DFT results

With r²SCAN, we obtain for ZnIn2SiAs4 [#121] a mean atomic volume of 24.8 Å³/atom.
Calculations on Ca3Pd4P4 [#71] with r²SCAN yield a formation energy per atom of -0.98 eV atom⁻¹.